{"formula": "HfNb₅", "sg": "P2/m, monoclinic", "xc": "DFT-PBE", "average Hf-site bond length (14 nearest neighbors) [Å]": 3.109}